When Si substituting for Hf (site 2 of 2) in Hf3ZrO8 (I-42m) (1 in 6) is calculated with HSE06@PBE, the calculated widest DOS gap near the Fermi level EF is 6.086 eV and the calculated E_LUMO − E_HOMO is 6.086 eV. When Na₂Sr₂CS (P6̄) is calculated with HSE, the calculated widest DOS gap near the Fermi level EF is 0.566 eV and the calculated E_LUMO − E_HOMO is 0.566 eV. We ran HSE06@PBE on Ta₂O₅ (Cmmm) and found that its calculated widest DOS gap near the Fermi level EF is 3.939 eV and its calculated E_LUMO − E_HOMO is 3.939 eV. Experiment gives Ta2O5 (phase not stated) a band gap of 3.9 eV. We ran vdW-DF-cx on LiH (Fm3̄m) and found that its calculated widest DOS gap near the Fermi level EF is 3.150 eV and its calculated E_LUMO − E_HOMO is 3.150 eV.